Ti4P3 in I-43d by r²SCAN => unscreened plasma energy ħω_pl 3.1 eV, Fermi velocity vF (rms) 0.30 ×10⁶ m/s, spin-summed Fermi-level DOS 0.57 per eV per atom, electron–phonon mass-enhancement parameter λ 0.60, transport electron-phonon coupling constant 0.59, phonon energy at 50% of the integrated transport EPC strength λtr 26 meV
Ir2MgSrSi in P4/nmm, tetragonal by PBEsol+SOC => unscreened plasma energy ħω_pl 3.1 eV, Fermi velocity vF (rms) 0.50 ×10⁶ m/s, Allen–Dynes logarithmically averaged phonon energy 16 meV, coupling-weighted RMS phonon energy 24 meV, λ⟨(ħω)²⟩ 96 meV², phonon energy ħω where cumulative λ(ω) reaches λ/2 14 meV
PtBaSi3 in I4mm, tetragonal by r²SCAN => unscreened plasma energy ħω_pl 4.7 eV, Fermi velocity vF (rms) 0.71 ×10⁶ m/s, Allen–Dynes logarithmically averaged phonon energy 21 meV, coupling-weighted RMS phonon energy 26 meV, λ⟨(ħω)²⟩ 350 meV², phonon energy ħω where cumulative λ(ω) reaches λ/2 24 meV
NiZr3O in Cmcm, orthorhombic by r²SCAN => plasma frequency along the a axis 3.9 eV, ωp (E ∥ b) 2.9 eV, ħω_p,c 2.9 eV
CuHfGe in I4/mmm, tetragonal by r²SCAN => unscreened plasma energy ħω_pl 4.4 eV, Fermi velocity vF (rms) 0.70 ×10⁶ m/s, Allen–Dynes logarithmically averaged phonon energy 16 meV, coupling-weighted RMS phonon energy 19 meV, λ⟨(ħω)²⟩ 65 meV², phonon energy ħω where cumulative λ(ω) reaches λ/2 16 meV
CaCu5-type Pt5Sr by r²SCAN => unscreened plasma energy ħω_pl 4.8 eV, Fermi velocity vF (rms) 0.57 ×10⁶ m/s, Allen–Dynes logarithmically averaged phonon energy 10 meV, coupling-weighted RMS phonon energy 12 meV, λ⟨(ħω)²⟩ 49 meV², phonon energy ħω where cumulative λ(ω) reaches λ/2 9.9 meV
Al5Si in Cmmm, orthorhombic by r²SCAN => unscreened plasma energy ħω_pl 11.1 eV, Fermi velocity vF (rms) 1.39 ×10⁶ m/s, Allen–Dynes logarithmically averaged phonon energy 22 meV, coupling-weighted RMS phonon energy 26 meV, λ⟨(ħω)²⟩ 440 meV², phonon energy ħω where cumulative λ(ω) reaches λ/2 22 meV
BaAl2Si2 in I4/mmm by r²SCAN => unscreened plasma energy ħω_pl 2.9 eV, Fermi velocity vF (rms) 0.64 ×10⁶ m/s, Allen–Dynes logarithmically averaged phonon energy 17 meV, coupling-weighted RMS phonon energy 26 meV, λ⟨(ħω)²⟩ 170 meV², phonon energy ħω where cumulative λ(ω) reaches λ/2 21 meV
ZnPtIrTi in I-4m2, tetragonal by PBEsol+SOC => unscreened plasma energy ħω_pl 5.0 eV, Fermi velocity vF (rms) 0.65 ×10⁶ m/s, spin-summed Fermi-level DOS 0.33 per eV per atom, electron–phonon mass-enhancement parameter λ 0.22, transport electron-phonon coupling constant 0.23, phonon energy at 50% of the integrated transport EPC strength λtr 16 meV
Hf in P63/mmc, hexagonal by r²SCAN => unscreened plasma energy ħω_pl 4.4 eV, Fermi velocity vF (rms) 0.41 ×10⁶ m/s, spin-summed Fermi-level DOS 1.01 per eV per atom, electron–phonon mass-enhancement parameter λ 0.79, transport electron-phonon coupling constant 0.86, phonon energy at 50% of the integrated transport EPC strength λtr 12 meV [experiment: Hf (hcp, P63/mmc): electron–phonon coupling constant 0.41 (by McMillan's formula, from Tc and Debye temperature with mu* = 0.17)]
Au4Sc in I4/m, tetragonal by r²SCAN => unscreened plasma energy ħω_pl 4.7 eV, Fermi velocity vF (rms) 0.72 ×10⁶ m/s, Allen–Dynes logarithmically averaged phonon energy 11 meV, coupling-weighted RMS phonon energy 14 meV, λ⟨(ħω)²⟩ 44 meV², phonon energy ħω where cumulative λ(ω) reaches λ/2 9.2 meV
Cu2SmLiP2 in P-3m1, trigonal by r²SCAN => unscreened plasma energy ħω_pl 2.0 eV, Fermi velocity vF (rms) 0.63 ×10⁶ m/s, spin-summed Fermi-level DOS 0.06 per eV per atom, electron–phonon mass-enhancement parameter λ 0.12, transport electron-phonon coupling constant 0.13, phonon energy at 50% of the integrated transport EPC strength λtr 16 meV
Ni2ZnAl in P4/mmm by r²SCAN => unscreened plasma energy ħω_pl 6.3 eV, Fermi velocity vF (rms) 0.61 ×10⁶ m/s, Allen–Dynes logarithmically averaged phonon energy 15 meV, coupling-weighted RMS phonon energy 20 meV, λ⟨(ħω)²⟩ 110 meV², phonon energy ħω where cumulative λ(ω) reaches λ/2 17 meV
Zn2Pd5Mg in I4/mmm, tetragonal by r²SCAN => unscreened plasma energy ħω_pl 4.1 eV, Fermi velocity vF (rms) 0.73 ×10⁶ m/s, spin-summed Fermi-level DOS 0.17 per eV per atom, electron–phonon mass-enhancement parameter λ 0.10, transport electron-phonon coupling constant 0.11, phonon energy at 50% of the integrated transport EPC strength λtr 14 meV
WTa in Imma, orthorhombic by PBEsol+SOC => unscreened plasma energy ħω_pl 6.7 eV, Fermi velocity vF (rms) 0.65 ×10⁶ m/s, spin-summed Fermi-level DOS 0.68 per eV per atom, electron–phonon mass-enhancement parameter λ 0.31, transport electron-phonon coupling constant 0.30, phonon energy at 50% of the integrated transport EPC strength λtr 18 meV
TaZrN in P4/nmm, tetragonal by PBEsol+SOC => unscreened plasma energy ħω_pl 5.1 eV, Fermi velocity vF (rms) 0.53 ×10⁶ m/s, spin-summed Fermi-level DOS 0.49 per eV per atom, electron–phonon mass-enhancement parameter λ 0.47, transport electron-phonon coupling constant 0.61, phonon energy at 50% of the integrated transport EPC strength λtr 23 meV